We ran BKS (force field) on a (0 0 1)-oriented alpha-cristobalite SiO2 surface (7.0 Å film) and found that its surface energy is 3.12 J/m2. Measurements on SiO2 (amorphous) find a mean surface energy of 0.27 J/m² (surface enthalpy).

When a neutral vacancy on the Bi sublattice (V_Bi) in YGeBi (space group Cmcm, No. 63) (30-atom cell, from the pure elements) is calculated with PET-OMAD-S (machine-learned potential), the defect formation energy is -0.20 eV.